Simulation summary

PdTi11O24 in #47 by r2SCAN+U → volumetric mass density 4.48 g/cc, E_hull (compound itself excluded from the hull) 13 meV atom⁻¹
Cd2BeTe3 in Cc by r2SCAN+rVV10 → volumetric mass density 5.71 g/cc, E_hull (compound itself excluded from the hull) 20 meV atom⁻¹, atomization energy per atom 2.82 eV atom⁻¹